Calculated properties

Task: estimate the rVV10 result for a sheet of InSbSSe2 in P3m1 (2 layers).
Answer: mh* (harmonic average over directions) 0.474 m0

Q: What does HLE17 give for an ultrathin sheet of S7 Se1 Sn3 Zr1 in Pm, No. 6 (1 layer)?
A: The mh* (harmonic average over directions) is 0.369 m0.

Q: What does AK13 give for Nb2VO6 in C2/m (remark: doubtful)?
A: The mh* (harmonic average over directions) is 5.113 m0.

Q: What does HLE16 give for Cs2 S4 Sn2 Sr1 in C2/m, No. 12?
A: The mh* (harmonic average over directions) is 1.224 m0.

Q: What does PBEsol+D3(BJ) give for Ag1 B1 C4 P4 in P4̄3m, No. 215 (remark: doubtful)?
A: The mh* (harmonic average over directions) is 2.395 m0.

Task: estimate the PBEsol result for Cd1 Cs2 Hg1 Li2 Se4 in C222, No. 21.
Answer: mh* (harmonic average over directions) 0.409 m0, Voigt–Reuss–Hill shear modulus 14.95 GPa, aggregate Young's modulus Y (VRH) 37.33 GPa, highest Γ-point phonon frequency of the simulation cell 323.8 1/cm, mixing enthalpy with respect to I4̄m2 CsLiHgSe₂ and I4̄m2 CsLiCdSe₂ 0.609 meV/atom and ν_VRH 0.249

Task: estimate the r2SCAN result for K2PtSb2 in Cmcm (remark: doubtful).
Answer: mh* (harmonic average over directions) 1.409 m0

Task: estimate the r2SCAN result for Cd1 In4 P4 Se1 in R3m, No. 160.
Answer: mh* (harmonic average over directions) 0.190 m0

Q: What does GLLB-SC give for an ultrathin sheet of Cl3 Li1 Zn1 in Cmc2₁, No. 36 (1 layer) (remark: doubtful)?
A: The mh* (harmonic average over directions) is 1.270 m0.

Task: estimate the PBEsol result for In2 N3 Sc1 in P3m1, No. 156 (remark: doubtful).
Answer: mh* (harmonic average over directions) 0.711 m0

Task: estimate the rVV10 result for Mo3 S2 Se2 Te2 in Cm, No. 8.
Answer: mh* (harmonic average over directions) 1.019 m0, Voigt–Reuss–Hill shear modulus 30.30 GPa, aggregate Young's modulus Y (VRH) 75.18 GPa, highest Γ-point phonon frequency of the simulation cell 382.2 1/cm, mixing enthalpy with respect to Cm Mo₃S₄Te₂ and Cm Mo₃Se₄Te₂ 7.101 meV/atom and ν_VRH 0.241

Q: What does PBEsol give for Ge3 O1 Se5 in P1, No. 1?
A: The mh* (harmonic average over directions) is 0.868 m0 and the mixing enthalpy with respect to P3121 GeO₂ and P3121 GeSe₂ is 36.48 meV/atom.